Simulation summary

rev-vdW-DF2 run on inward diffusion of H at the TiN(100) surface, 1.4 H atoms/nm², from its most stable site up to 2.15 Å deep to that 2.15 to 4.3 Å deep (remark: not checked against measurements) finished: overall classical barrier height (ZPE excluded) = 1.01 eV, zero-point vibrational energy (ZPVE) correction to the barrier height = -0.02 eV, pre-exp. factor (300 °C) = 1e+13 s⁻¹
r2SCAN+rVV10 run on β-Si3N4(0001) with 6.0 NH2 and 6.0 NH per nm², band of the Si-N stretch of NH2 bonded to Si (3 modes per cell) at the reacting site before the step N-H* + Mo(NtBu)2(NMe2)2 → N-Mo(NtBu)2(NMe2)* + HNMe2, 1.5 nm² cell (remark: such values missed their lab check in r2SCAN+rVV10) finished: lower end of the band's harmonic frequency range = 833 1/cm, harmonic vibrational frequency of the band's highest mode = 846 1/cm, ν̃_harm (E ⊥ surface) = 846 1/cm, ω_harm (E ∥ surface) = 833 1/cm